Simulation summary

* tetragonal PdSr₂H₄ (No. 139), at the lattice parameters of Ba₂PdH₄: GGA-PBEsol theoretical minimum direct band gap 1.203 eV
* Ba2SrMn2O8 (R-3m), -1.5% biaxial strain in the (0001) plane: r²SCAN lowest ω_opt(Γ) (< 0 if imaginary) -55.52 1/cm
* tetragonal V₂TaN₃ (No. 123): GGA-PBEsol bulk modulus K 288 GPa
* LiCuAl2Se4 (I-4): r2SCAN+D4 hole effective mass m_h* harmonically averaged over directions 0.839 m0